Simulation summary

a-Si0.77Zr0.15B0.08O0.692N0.845 / r2SCAN+rVV10 (remark: a learned potential made the glass) / mean Born charge (B) 2.10 e / mean Born charge (N) -2.36 e / mean Born charge (O) -2.00 e / mean Born charge (Si) 3.29 e / mean Born charge (Zr) 4.45 e
amorphous 53.8In2O3·46.2SnO2 / r2SCAN+rVV10 (remark: a learned potential made the glass) / mean Born charge (In) 3.29 e / mean Born charge (O) -2.12 e / mean Born charge (Sn) 3.98 e
amorphous B65Al35 oxide / r2SCAN+rVV10 (remark: a learned potential made the glass) / mean Born charge (Al) 2.76 e / mean Born charge (B) 2.20 e / mean Born charge (O) -1.59 e
amorphous 41.7In2O3-25Ga2O3-33.3GeO2 (mol%) / r2SCAN+rVV10 (remark: a learned potential made the glass) / mean Born charge (Ga) 2.99 e / mean Born charge (Ge) 3.51 e / mean Born charge (In) 3.28 e / mean Born charge (O) -2.03 e
amorphous 68.2ZrO2-17.6La2O3-14.1SiO2 (mol%) / r2SCAN+rVV10 (remark: a learned potential made the glass) / mean Born charge (La) 4.25 e / mean Born charge (O) -2.48 e / mean Born charge (Si) 3.46 e / mean Born charge (Zr) 5.02 e
amorphous 41.8In2O3·58.2ZnO / r2SCAN+rVV10 (remark: a learned potential made the glass) / mean Born charge (In) 3.21 e / mean Born charge (O) -2.13 e / mean Born charge (Zn) 2.12 e
a-Si58C8N29H5 (2.353 g/cm3) / r2SCAN+rVV10 (remark: a learned potential made the glass) / mean Born charge (C) -2.67 e / mean Born charge (H) -0.56 e / mean Born charge (N) -2.99 e / mean Born charge (Si) 1.91 e
a-Al0.8Ca0.2O1.298N0.068 / r2SCAN+rVV10 (remark: a learned potential made the glass) / mean Born charge (Al) 2.63 e / mean Born charge (Ca) 2.37 e / mean Born charge (N) -2.11 e / mean Born charge (O) -1.88 e
amorphous 57HfO2-43SrO (mol%) / r2SCAN+rVV10 (remark: a learned potential made the glass) / mean Born charge (Hf) 4.54 e / mean Born charge (O) -2.34 e / mean Born charge (Sr) 2.53 e
amorphous Zn74Sn26 oxide / r2SCAN+rVV10 (remark: a learned potential made the glass) / mean Born charge (O) -2.07 e / mean Born charge (Sn) 3.92 e / mean Born charge (Zn) 2.16 e
a-Si0.62Ca0.26B0.12O0.823N0.572 / r2SCAN+rVV10 (remark: a learned potential made the glass) / mean Born charge (B) 2.05 e / mean Born charge (Ca) 2.41 e / mean Born charge (N) -2.19 e / mean Born charge (O) -1.88 e / mean Born charge (Si) 3.14 e
a-B46N46H8 (2.975 g/cm3) / r2SCAN+rVV10 (remark: a learned potential made the glass; the glass is under strong stress) / mean Born charge (B) 2.07 e / mean Born charge (H) 0.21 e / mean Born charge (N) -2.09 e
amorphous Zr56Hf23La13Si8 oxide / r2SCAN+rVV10 (remark: a learned potential made the glass) / mean Born charge (Hf) 4.93 e / mean Born charge (La) 4.35 e / mean Born charge (O) -2.49 e / mean Born charge (Si) 3.49 e / mean Born charge (Zr) 5.08 e
amorphous 54.7Ta2O5-16.2Al2O3-29.1HfO2 (mol%) / r2SCAN+rVV10 (remark: a learned potential made the glass) / mean Born charge (Al) 3.26 e / mean Born charge (Hf) 5.10 e / mean Born charge (O) -2.34 e / mean Born charge (Ta) 5.80 e
amorphous In72Ga12Sn9Zn7 oxide / r2SCAN+rVV10 (remark: a learned potential made the glass) / mean Born charge (Ga) 2.94 e / mean Born charge (In) 3.25 e / mean Born charge (O) -2.12 e / mean Born charge (Sn) 3.93 e / mean Born charge (Zn) 2.15 e
amorphous 57.3Ta2O5-38.7SiO2-4Al2O3 (mol%) / r2SCAN+rVV10 (remark: a learned potential made the glass) / mean Born charge (Al) 3.19 e / mean Born charge (O) -2.21 e / mean Born charge (Si) 3.82 e / mean Born charge (Ta) 5.75 e
amorphous Sb20Ge14Se50S16 / r2SCAN+rVV10 (remark: a learned potential made the glass) / mean Born charge (Ge) 2.58 e / mean Born charge (S) -1.74 e / mean Born charge (Sb) 2.77 e / mean Born charge (Se) -1.31 e
a-Si0.66Zr0.22Al0.12O0.496N0.963 / r2SCAN+rVV10 (remark: a learned potential made the glass) / mean Born charge (Al) 2.80 e / mean Born charge (N) -2.53 e / mean Born charge (O) -2.19 e / mean Born charge (Si) 3.30 e / mean Born charge (Zr) 4.53 e
amorphous Zn32Al31In28Sn9 oxide / r2SCAN+rVV10 (remark: a learned potential made the glass) / mean Born charge (Al) 2.76 e / mean Born charge (In) 3.18 e / mean Born charge (O) -1.99 e / mean Born charge (Sn) 3.84 e / mean Born charge (Zn) 2.09 e
amorphous B39H35N26 at 2.630 g/cm³ / r2SCAN+rVV10 (remark: a learned potential made the glass; the glass is under strong stress) / mean Born charge (B) 1.29 e / mean Born charge (H) 0.01 e / mean Born charge (N) -1.97 e
amorphous 67.5HfO2-13.2Al2O3-9.9Y2O3-9.3La2O3 (mol%) / r2SCAN+rVV10 (remark: a learned potential made the glass) / mean Born charge (Al) 2.88 e / mean Born charge (Hf) 4.78 e / mean Born charge (La) 4.21 e / mean Born charge (O) -2.38 e / mean Born charge (Y) 3.84 e
amorphous 70HfO2-30BaO (mol%) / r2SCAN+rVV10 (remark: a learned potential made the glass) / mean Born charge (Ba) 2.81 e / mean Born charge (Hf) 4.62 e / mean Born charge (O) -2.39 e
amorphous 66.7GeO2-33.3Ta2O5 (mol%) / r2SCAN+rVV10 (remark: a learned potential made the glass) / mean Born charge (Ge) 3.74 e / mean Born charge (O) -2.13 e / mean Born charge (Ta) 5.81 e
amorphous Zn71In29 oxide / r2SCAN+rVV10 (remark: a learned potential made the glass) / mean Born charge (In) 3.17 e / mean Born charge (O) -2.12 e / mean Born charge (Zn) 2.11 e